First-principles data

formula	case	functional	remark	classical e⁻ capture barrier (CCD curve crossing, q_initial = +1) [eV]	ΔEb for e⁻ capture (Marcus), initial charge state +1 [eV]
monoclinic hafnium dioxide	C on the O site (CO), O site surrounded by 4 Hf atoms averaging 2.20 Å away, m_tot(q = +1) = 1 μB, m_tot(q = 0) = 0 μB, q = +1 not in its ground-state configuration	r²SCAN	one charge is never the lowest (negative U); the spin is unsure; such barriers missed their lab check, and real ones can be far lower	0.48	0.40